r2SCAN run on gallium monoarsenide [F-43m, cubic], in compression along [110], other stresses relaxed finished: transverse strain ε_[001] under an applied compressive strain of 0.8% = 0.3 %, transverse strain ε_[001] under an applied compressive strain of 2% = 0.8 %, transverse strain ε_[001] under an applied compressive strain of 4% = 1.7 %, transverse strain ε_[001] under an applied compressive strain of 6% = 2.5 %, transverse strain ε_[001] under an applied compressive strain of 8% = 3.2 %, transverse strain ε_[001] under an applied compressive strain of 10% = 4.0 %
r²SCAN+rVV10//rev-vdW-DF2 run on CH3C(ads) → CH2C(ads) + H(ads) on the Ni(111) surface (remark: not checked against measurements) finished: reaction energy at infinite separation of the adsorbed species = 0.14 eV
RPBE//r²SCAN+rVV10 run on AlN(10-10), with one NH2 on each top Al and one H on each top N, after replacing 6.5 NH2 per nm² by F, reaction NH2(surface) + HF(g) → F(surface) + NH3(g), 0.93 nm² cell (remark: not checked against measurements) finished: average reaction energy from zero to this coverage = -1.34 eV, mean ΔE_rxn from 4.3 nm⁻² up to this coverage = -1.09 eV
LAK on r²SCAN geometries run on amorphous In-Ga-Zn oxide (In:Ga:Zn = 1:1:2), Zn atom (bonded to 4 O; 2.59 Å from the defect) (the lower in coupling of 2 such) at interstitial H (charge -1; as a hydroxyl; nearest metals Zn at 2.6 Å, Zn at 2.6 Å, Ga at 2.6 Å, Ga at 2.6 Å and In at 2.9 Å) (remark: such values missed their lab check; a learned potential made the glass; metals trap two of the electrons, and in HSE06 such forms are almost never as stable as charge +1; includes a lasting rearrangement of the glass; the sign means little, as η is near 1) finished: nuclear quadrupole coupling constant C_Q of ⁶⁷Zn = -23.5 MHz